Simulation summary

With HSE06, we obtain for Rb2CaSe2O8 (R-3m, no. 166) a V/N of 16.0 A^3/atom.